Computed values

Ca3TlN in Pm-3m was studied in r²SCAN, where its G equals 38 GPa and its Young's modulus E equals 92 GPa. Ru₂GaP in #4 was studied in LDA, where its G equals 92 GPa and its Young's modulus E equals 242 GPa.